At the MACE-MPA-0+D3(BJ) (machine-learned potential) level, ordered CdSi₀.₅Ge₀.₅N₂ (#82) shows a volume of 12.5 Å³ per atom.
According to DFT-PBEsol, Al₂Cs₂P₂S (#12) has a computed minimum direct band gap of 1.981 eV.
According to DFT-PBEsol, Mn3ZnO4 (P-43m) (remark: not the ground state) has a bulk modulus K of 133 GPa.
At the PET-OMAD-S (machine-learned potential) level, Si2Se3S (C2) shows a volume of 24.5 Å³ per atom.
According to DFT-HSE06, ordered Sr₀.₅Ca₀.₅ZrO₃ (#44) has a lowest zone-center optical phonon frequency (negative if imaginary) of 32.21 cm^-1.
At the DFT-PBEsol level, LaIn2NC2 (P-3m1) shows a ΔEf of 0.69 eV per atom.
At the DFT-PBEsol level, Zn₃Te₂Se (#71) shows a volume of 21.2 Å³ per atom.
At the rVV10 level, AgSr₂LiO₄ (#123) shows a me* of 1.00 mₑ.
According to DFT-PBEsol, B₃As₂Sb (#119) has a lowest zone-center optical phonon frequency (negative if imaginary) of 132.2 cm^-1, a mean κ_lat (T = 300 K) of 288.5 W m⁻¹ K⁻¹, an in-plane (⊥ c) lattice thermal conductivity at 300 K of 350.3 W m⁻¹ K⁻¹ and a Tr(κL)/3 at 300 K with zero isotopic mass variance of 347.4 W m⁻¹ K⁻¹.
At the DFT-HSE06 level, InAl2P3 (Imm2) (at 3 GPa) shows a computed minimum direct band gap of 2.293 eV.
According to SevenNet-0 (machine-learned potential), HgBeGeS₄ (#82) (on the lattice of BeHgGeSe4) has a lowest zone-center optical phonon frequency (negative if imaginary) of 44.97 cm^-1.
At the DFT-HSE06 level, CaBa2Br6 (R-3m) shows a computed band-gap energy of 5.22 eV.